Crystal, System, Method, Remark, Reaction threshold energy from thermochemistry at 0 K [eV]
the gas-phase dissociative electron attachment e⁻ + Si(OEt)2 → Si(OEt)⁻ + OEt, -, PBE0-D3(BJ)//ωB97X-D3(BJ), not checked against measurements; a structure keeps a stray imaginary mode, 3.95
gas-phase dissociative electron attachment e⁻ + RuMe → Ru + CH3⁻, -, CCSD(T)//ωB97X-D3(BJ), not checked against measurements; an atom's spin-orbit lowering may be too small, 2.18
gas-phase dissociative electron attachment e⁻ + IrCp(CO)(N2) → IrCp(N2)⁻ + CO, -, PBE0-D3(BJ)//ωB97X-D3(BJ), not checked against measurements, 1.69
gas-phase dissociative ionization e⁻ + FeCp2 → FeCp + Cp⁺ + 2 e⁻, -, ωB97M-V//ωB97X-D3(BJ), not checked against measurements; a ground state's spin is unsure, 12.57
gas-phase dissociative electron attachment e⁻ + PCl2(NEt2) → PCl2 + NEt2⁻, -, B2GP-PLYP-D3(BJ)//ωB97X-D3(BJ), not checked against measurements, 2.42
gas-phase dissociative ionization e⁻ + SiF4(NHMe2) → SiF3(NHMe2)⁺ + F + 2 e⁻, -, ωB97M-V//ωB97X-D3(BJ), not checked against measurements, 11.81
"Cl⁻ formation from gaseous MoSCl2 by electron-induced ion-pair dissociation, leaving MoSCl⁺", -, B2GP-PLYP-D3(BJ)//ωB97X-D3(BJ), not checked against measurements; spin-contaminated, 8.92
the gas-phase dissociative ionization e⁻ + InMe2(OSiH3) → InMe2⁺ + SiH3O + 2 e⁻, -, CCSD(T)//ωB97X-D3(BJ), not checked against measurements, 10.27
gas-phase dissociative electron attachment e⁻ + TeCl(NHMe) → Te(NHMe) + Cl⁻, -, CCSD(T)//ωB97X-D3(BJ), not checked against measurements, -0.76
gas-phase ion-pair formation e⁻ + GaMe(NH3) → Ga(NH3)⁺ + CH3⁻ + e⁻, -, PBE0-D3(BJ)//ωB97X-D3(BJ), not checked against measurements, 7.63
loss of F⁻ from SiF(OSiH3) on gas-phase electron attachment to leave neutral Si(OSiH3), -, PBE0-D3(BJ)//ωB97X-D3(BJ), not checked against measurements, 3.12
gas-phase ion-pair formation e⁻ + RhCp(CO)(PMe3) → RhCp(CO)⁻ + PMe3⁺ + e⁻, -, PBE0-D3(BJ)//ωB97X-D3(BJ), not checked against measurements, 8.71
reaction CH2CHO(g) + e⁻ → C2H3⁻(g) + O(g), parent molecule: vinoxy radical, B2GP-PLYP-D3(BJ)//ωB97X-D3(BJ), not checked against measurements, 4.77
reaction SeBr3(g) + e⁻ → SeBr2⁻(g) + Br(g), -, B2GP-PLYP-D3(BJ)//ωB97X-D3(BJ), not checked against measurements, -1.79
electron-impact ion-pair formation from gas-phase Rh(SiH3)(CO)4 yielding Rh(CO)4⁺ and SiH3⁻, -, B2GP-PLYP-D3(BJ)//ωB97X-D3(BJ), not checked against measurements, 8.46
"Br⁻ formation from gaseous ScBr2(NH2) by electron-induced ion-pair dissociation, leaving ScBr(NH2)⁺", -, PBE0-D3(BJ)//ωB97X-D3(BJ), not checked against measurements, 7.74